Computed values

Task: estimate the PET-OMat-S (machine-learned potential) result for CuPt-ordered GaP0.5As0.5 ((11-20) in-plane biaxial strain of +0.75%).
Answer: total energy per atom referenced to zero strain 1.196 meV atom⁻¹ and average of the two in-plane principal stresses (tension taken as positive) 1.113 GPa

Q: What does PET-MAD-S 1.6 (machine-learned potential) give for ordered Ta0.5Nb0.5N [Pmm2, No. 25]?
A: The minimum optical phonon frequency ω_min at the Γ point (imaginary modes negative) is 189.1 cm⁻¹.